Simulation summary

## bare TiN(100) slab, HfCl4 adsorbed on a full inhibitor layer of bis(dimethylamino)dimethylsilane (bound by SiMe2(NMe2)2 → SiC4H12N* + C2H6N*; 1.1 per nm²), at a gas pressure of 10 Pa, in a 1.78 nm² simulation cell
transition-state theory on optB88-vdW//r2SCAN+rVV10 results
remark: not checked against measurements; its electronic state is in doubt; with estimated vibrations
log10 of the equilibrium fractional coverage by the intact molecule, ignoring reactions (250 °C): 0.0

## vacancy left by removing one Hf atom from the Hf/Si-terminated (211) surface of CuAl<sub>2</sub>-type Hf<sub>2</sub>Si, unreconstructed surface, lowest-energy termination
DFT-PBEsol results
remark: the same calculation in r2SCAN missed its lab check on pure metals' adatoms; its lowest form is Si vacancy plus Si on Hf's site; a lower path may exist; this ideal face wouldn't be stable in equilibrium
migration barrier (across [-111]): 3.10 eV
activation energy of diffusion, formation plus migration (across [-111], stoichiometric crystal at 300 °C): 3.62 eV
migration barrier counted from the lowest metastable state on its path (across [-111]): 2.71 eV

## 4H-SiC(0001) with all other sites capped by H, reaction SiHCl3(g) → SiCl3* + H* (dissociative adsorption) at two neighbouring top atoms (bare Si and bare Si), 0.98 nm² slab cell
HSE06-D3(BJ)//r2SCAN+rVV10 results
remark: not checked against measurements; its electronic state is in doubt
adsorption energy before reaction (negative if bound): -0.49 eV
reaction energy (from the separated reactants to the product): -3.14 eV

## In-Ga-Zn oxide (amorphous, 1:4:1 metal atomic ratio), H atom (neighbours Ga at 1.62 Å (which has 5 O), Ga at 2.19 Å (4 O); nearest O at 2.44 and 2.63 Å) at interstitial H (charge -1; as H on metal; nearest metals Ga at 1.6 Å, Ga at 2.2 Å, Ga at 3.2 Å, Ga at 3.3 Å and In at 3.4 Å)
HSE06 on r2SCAN geometries results
remark: such values missed their lab check, which had only other elements; a learned potential made the glass; usually not the lowest form at this charge; includes a lasting rearrangement of the glass
quadrupole coupling C_Q of ²H: 0.071 MHz
field-gradient asymmetry η: 0.06

## hydrogenated amorphous silicon carbonitride (SiCN:H) with 39% H (modelled as Si36N22C28H54), reaction Si-H + HCl → Si-Cl + H2 of one molecule with one Si-H bond, lowest found in a search over such bonds
rev-vdW-DF2 on r2SCAN+rVV10 geometries results
remark: the same calculation in r2SCAN+rVV10 missed its lab check on reaction energies; the glass is a bond-switching model
reaction energy (from the free gas and the empty glass, with the by-product removed to the gas, negative if favourable): -1.19 eV

## fcc Ir (Fm-3m), Cr on Ir's site next to a vacancy of Ir, in the lowest form on its migration path
DFT-PBEsol results
local moment on the solute: 0.0 μB
change in the total moment from the defect: 0.0 μB

## Zr-substituted Pca2₁ HfO<sub>2</sub>, 75% of cation sites, at zero stress, single quasirandom Zr<sub>24</sub>Hf<sub>8</sub>O<sub>64</sub> supercell without domain walls, tensor axes: 1 long axis, 3 along P (P = 0 in fluorite)
hybrid DFT (HSE06) results
remark: not checked against measurements
elastic constant C44: 92 GPa
elastic constant C55: 86 GPa
elastic constant C66: 126 GPa

## subsurface H_i in Al(111), H: 2.0 at./nm², strongest-binding site 2.15–4.3 Å deep
RPBE on rescaled rev-vdW-DF2 geometries results
remark: the same calculation in rev-vdW-DF2 missed its lab check on pure metals
absorption energy (H taken from gaseous ½ H2, negative if exothermic): 0.76 eV
energy relative to H on the surface: 0.40 eV

## Ti(OMe)4 adsorbed on Si(100)-(2×1), with one OH and one H on each dimer, and every OH on the same side of the row, coverage 0.85 per nm², intact
RPBE-D3//r2SCAN+rVV10 results
remark: not checked against measurements; counts from the monomer, though the vapour can be largely dimers; at best metastable, as a reacted form is lower in r2SCAN+rVV10
adsorption energy (negative if bound): -0.83 eV

## tetragonal titanium trialuminide (I4/mmm, no. 139), freestanding 0.64-nm-thick (001)-oriented thin film, D022 structure, 3 atomic layers, both faces Al-terminated, 300 K, current along [010]
RPBE on rescaled r2SCAN geometries results
remark: not checked against measurements
ballistic conductance per width: 4.97 G₀/nm
ballistic conductance per cross-sectional area: 0.592 ×10¹⁵ S/m²
ratio to the bulk's ballistic conductance per area: 1.10
ratio to the bulk's conductivity (at the same constant relaxation time): 1.05

## SiBrCl2 adsorbed on Mo/Si-terminated tetragonal MoSi2(110)
r2SCAN+rVV10//rev-vdW-DF2 results
remark: the same calculation in rev-vdW-DF2 missed its lab check
formation energy (against HCl(g), SiH4(g), HBr(g) and H2(g)): -4.18 eV

## CH3CH adsorbed on W(110)
rev-vdW-DF2 results
shortest bond from adsorbate C to surface W: 2.16 Å
shortest bond from adsorbate H to surface W: 2.00 Å
longest C-H bond length within the adsorbate: 1.18 Å
C-C bond length within the adsorbate: 1.51 Å

## β-Si<sub>3</sub>N<sub>4</sub>(0001) surface with 6.0 NH<sub>2</sub> and 6.0 NH groups per nm², etch step (*N)2(*NH)Si(NH2) + HF(g) → (*N)2SiF(NH2)···*NH2 (HF adding across the Si-N back bond (to *NH), with a neighbouring group of the surface as the proton's relay), lateral cell area of 1.50 nm²
r2SCAN+rVV10 results
zero-point correction to the activation barrier (from the adsorbed state): 0.04 eV
zero-point correction to the transition-state energy (relative to the separated reactants): 0.12 eV
zero-point correction to the adsorption energy before reaction: 0.08 eV
zero-point correction to the reaction energy (from the separated reactants to the product): 0.16 eV

## Cs + Bi system (two neutral atoms in free space), lowest potential curve found, separated-atom asymptote set to zero
scalar-relativistic MP2 results
remark: not checked against measurements
interaction energy (0.45 Å apart): 6736.0 eV
interaction energy (0.5 Å apart): 4914.2 eV
interaction energy (0.6 Å apart): 2746.6 eV
interaction energy (0.7 Å apart): 1611.6 eV
interaction energy (0.8 Å apart): 1000.9 eV
interaction energy (0.9 Å apart): 636.1 eV

## an N dangling bond (backed by two Si) near the interface of Si3N4 on the polar faces of GaN, 2.7 Å into the amorphous Si3N4 from interface 1, the Ga face, (0001), of GaN against Si3N4, total charge 0, reaction: N-H + H′2 → N-H′ + HH′
r2SCAN+rVV10 results
remark: one path at one site in one model; the bonds that change differ from those named; more than one step, with one saddle converged; not checked against measurements
energy of the transition state relative to the neutral passivated site alone and H2 in the gas: 1.99 eV

## gaseous Ni(CO)3(PMe3), name: tricarbonyl(trimethylphosphine)nickel
r2SCAN-D4//ωB97X-D3(BJ) results
remark: not checked against measurements; the double hybrid and the other functionals disagree; the ion is at best metastable
anion vertical detachment energy: 0.69 eV

## reduced-density amorphous InGaZnO<sub>4</sub> (ρ = 5.24 g cm⁻³), O atom (bonded to 2 In and 1 Zn; 3.58 Å from the defect) at an O vacancy holding one H (charge +1; as H on metal; the missing O was bonded to 2 In and 2 Zn; nearest metals In at 2.0 Å, Zn at 2.2 Å, In at 2.2 Å, Zn at 2.3 Å and Ga at 3.4 Å)
HSE06 on r2SCAN geometries results
remark: such values missed their lab check; a learned potential made the glass
quadrupole coupling C_Q of ¹⁷O: 5.35 MHz

## an extra Sr atom in amorphous Al2O3, charge +2, mean over cells
HSE06 on r2SCAN geometries results
remark: not checked against measurements; a learned potential made the glass; a lower path may be missing
barrier to migrate 10 Å from its lowest site: 4.06 eV

## amorphous In-Zn mixed oxide with a molar In-to-Zn ratio of 1:3, O atom (bonded to 4 Zn; 3.39 Å from the defect) at an O vacancy (charge +2; the missing O was bonded to 2 In and 1 Zn; nearest metals In at 2.3 Å, Zn at 2.3 Å, In at 2.7 Å, Zn at 2.8 Å and Zn at 2.9 Å)
DFT (r2SCAN) results
remark: not checked against measurements; a learned potential made the glass; without the cell's charged background, about 0.2 eV higher per unit of positive charge; with the core hole its sign may differ
initial-state O 1s binding-energy shift (relative to its element's mean in the defect-free film): 0.62 eV
initial-state O 1s binding-energy shift (relative to the same atom without the defect): 0.20 eV

## Zn substituting for one Al atom in the top layer of Al/Ni-terminated NiAl(110)
RPBE on rescaled rev-vdW-DF2 geometries results
remark: the same calculation in rev-vdW-DF2 missed its lab check on pure metals
substitution energy (Zn taken from solid Zn, Al returned to solid Al): 0.59 eV
segregation energy (from the like site 4.2 Å deep, negative if this site is favored): -0.18 eV

## the reaction Si(CH3)2(OCH(CH2N(CH3)2)(CH3))* → dmap* + Si(CH3)2* on Cu(111), dmap: 1-dimethylamino-2-propoxide
optB88-vdW//rev-vdW-DF2 results
remark: the same calculation in rev-vdW-DF2 missed its lab check
activation barrier from the adsorbed reactant: 1.18 eV

## (101)-oriented alpha-cristobalite SiO<sub>2</sub> with 4.9 Q3 Si-OH surface sites per nm², band of the rock of CH3 bonded to Si (the highest in wavenumber of 4 such; one mode per cell) at the reacting site after the step O-H* + SiMe3Cl → O-SiMe2Cl* + CH4, lateral cell size 1.6 nm²
rev-vdW-DF2 results
remark: such values missed their lab check in r2SCAN+rVV10; the product may have lower forms
harmonic wavenumber: 849 cm-1

## NH<sub>3</sub> adsorption on Si-terminated MnP-type RhSi(011), axes ordered b < a < c
detailed balance with unit sticking on optB88-vdW//rev-vdW-DF2 results
remark: the same calculation in rev-vdW-DF2 missed its lab check on binding energies
log10 of the desorption rate constant in s⁻¹ (200 °C): 4.4
log10 of the desorption rate constant in s⁻¹ (300 °C): 6.3
log10 of the desorption rate constant in s⁻¹ (400 °C): 7.6

## atomic H adsorbed on Sc/Si-terminated ScSi(010) (axes c < a < b)
rev-vdW-DF2 results
shortest bond from adsorbate H to surface Sc: 2.06 Å

## polar orthorhombic (Pca21) HfO2 with Ca on 3.12% of the cation sites and compensating vacancies on 1.56% of the O sites, (001) film at 0% biaxial strain, one quasi-random Hf31CaO63 cell
DFT (r2SCAN) results
remark: not checked against measurements
lattice constant a: 5.251 Å
lattice constant b: 5.034 Å
lattice constant c: 5.078 Å

## an isolated pair of neutral Al and Cu atoms, lowest electronic state found, spin-unrestricted
scalar-relativistic r2SCAN results
remark: spin-contaminated, so the true ground state's may differ
net number of unpaired spins (0.8 Å apart): 2

## Al(CH<sub>3</sub>)F(ads) → AlF(ads) + CH<sub>3</sub>(ads) on Mo(321)
r2SCAN+rVV10//rev-vdW-DF2 results
remark: the same calculation in rev-vdW-DF2 missed its lab check
activation barrier from the adsorbed reactant: 0.04 eV

## short-circuited ZrN(111)/Hf<sub>0.5</sub>Zr<sub>0.5</sub>O<sub>2</sub>(001)/ZrN(111) capacitor with a polar Pca2_1 film and Zr-terminated electrodes, 8 cation planes thick, ordered alloy, rock-salt ZrN strained to fit the film, abrupt single-domain model, polarization counted from cubic fluorite, planes counted from the interface that the polarization points away from
r2SCAN+rVV10 results
remark: not checked against measurements; the electrode is strained by up to 6.7%
mean cation Bader charge in cation plane 1: 2.21 e
mean cation Bader charge in cation plane 2: 2.67 e
mean cation Bader charge in cation plane 3: 2.67 e
mean cation Bader charge in cation plane 4: 2.67 e
mean cation Bader charge in cation plane 5: 2.67 e
mean cation Bader charge in cation plane 6: 2.66 e

## Al on Hf's site in free-standing monolayer 1T-HfS2
dielectric-dependent range-separated hybrid r2SCAN results
remark: the defect holds the carrier little better than the perfect sheet does; such values missed their lab check
transition level above valence band (+2/+1): 0.04 eV
transition level below conduction band (+2/+1): 3.02 eV
transition level relative to the vacuum level (+2/+1): -7.46 eV

## hydroxylated α-Al<sub>2</sub>O<sub>3</sub>(0001) with 15.3 bridging OH/nm², reaction O-H* + W(NtBu)2(NMe2)2 → O-W(NtBu)2(NMe2)* + HNMe2 (first ligand exchange), 1.37 nm² slab cell
ωB97M-V//r2SCAN+rVV10 results
remark: r2SCAN+rVV10 missed its lab check on barriers; a lower path may exist; other bonds change too
reverse barrier (from the adsorbed products): 0.59 eV

## an isolated pair of neutral F and I atoms, lowest electronic state found, relative to the separate atoms
scalar-relativistic CCSD(T) results
remark: not checked against measurements
interaction energy (1.8 Å apart): -2.800 eV

## amorphous In-Ga-Zn oxide (In:Ga:Zn = 2:3:1), O vacancy (charge +1; the missing O was bonded to 2 In, 1 Ga and 1 Zn; nearest metals In at 1.9 Å, Zn at 2.2 Å, In at 2.4 Å, Ga at 2.6 Å and Ga at 3.7 Å)
HSE06 on r2SCAN geometries results
remark: not checked against measurements; a learned potential made the glass; it may ionize in a larger cell; this form is never the stable one in HSE06
standard deviation of the whole ESR pattern from In, Ga and H hyperfine splittings: 654.0 mT
standard deviation of the whole ESR pattern from In, Ga and H hyperfine splittings (without the nucleus that adds most): 14.9 mT
participation ratio of the spin (as a share of a cell of about 170 atoms): 0.026